{"compound": "polar orthorhombic (Pca21) ZrO2 with Sr on 6.25% of the cation sites and W on 6.25% of the cation sites", "system": "stress-free, one quasi-random Zr28Sr2W2O64 cell", "method": "r2SCAN+rVV10", "remark": "not checked against measurements", "a-axis length [Å]": 5.285, "lattice parameter b [Å]": 5.090, "unit-cell dimension along the c axis [Å]": 5.113}
{"compound": "polar Pca2₁ ZrO2 containing Ca on 6.25% of cation sites together with compensating O-site vacancies on 3.12% of O sites", "system": "lattice-matched to the polar phase's (001) plane under -2% biaxial strain, own minimum-energy orientation, cation disorder from a single Zr30Ca2O62 SQS", "method": "r2SCAN meta-GGA", "remark": "not checked against measurements; the monoclinic phase is strongly distorted", "energy relative to the monoclinic film [meV per formula unit]": -4.8}
{"compound": "polar orthorhombic (Pca21) ZrO2 with La on 3.12% of the cation sites, Sc on 3.12% of the cation sites and compensating vacancies on 1.56% of the O sites", "system": "stress-free, one quasi-random Zr30LaScO63 cell, uniform polarization reversal through the tetragonal structure", "method": "GGA-PBEsol", "remark": "not checked against measurements", "barrier height for polarization switching [meV per formula unit]": 33.2, "total energy change on polarization reversal with the dopant configuration frozen [meV per formula unit]": 19.9, "Ps along c (ΔP/2) [μC cm⁻²]": 48.7}
{"compound": "o-HfO2", "space_group": "Pca2_1", "system": "Mg_{Hf}–V_{O}, charge -1, spin 1/2, on the O site with 3 Hf at a mean 2.10 Å, about C1 symmetry, nucleus: Hf with 6 O at 2.02 to 2.20 Å, with the most spin", "method": "PBEsol on HSE06 geometries", "remark": "the electron may be partly the host's own", "Voronoi spin population of the atom [electrons]": 0.239}
{"compound": "TaN", "space_group": "P-62m", "system": "(10-11) facet, ε-phase structure, 17.1 Å slab, relaxed in the 1×1 cell, cut between atomic planes 0.53 Å apart, with N outermost on both sides, for the Ta atom 1.21 Å below the outermost atom", "method": "r2SCAN meta-GGA", "remark": "r2SCAN probably overstates the clean faces' magnetism", "out-of-plane displacement Δz from the bulk site (positive outward) [Å]": 0.05, "lateral displacement relative to the bulk-terminated position [Å]": 0.08, "Bader charge [e]": 1.67, "closest Ta-N contact [Å]": 2.08}
{"compound": "[Au(HSO4)(OH)(H2O)2]⁺(aq) + SO4²⁻(aq) ⇌ [Au(SO4)2(H2O)2]⁻(aq) + H2O", "system": "ligand, in any protonation state: sulfate", "method": "LC-ωPBE-D3(BJ)/SMD//B3LYP-D4 with no outer waters", "remark": "the same calculation in ωB97M-V/SMD missed its lab check; the method's mean absolute error on like measurements is 10.4 log units", "log stability constant (log₁₀ K) at 25 °C": 18.3}
{"compound": "gas-phase dissociative ionization e⁻ + TiCl3(dmp) → TiCl3⁺ + dmp + 2 e⁻", "system": "dmp: 3-dimethylaminopropyl", "method": "r2SCAN-D4//ωB97X-D3(BJ)", "remark": "not checked against measurements", "thermochemical threshold at 0 K [eV]": 11.44}
{"compound": "luzonite-type Ga3AlAs4", "system": "Mo_{i} center, atomically ordered alloy", "method": "r2SCAN with HSE06 band edges", "remark": "a lower state may be missing; such peaks were too low in GaN", "emission peak energy for radiative electron capture in charge state +1 [eV]": 0.72}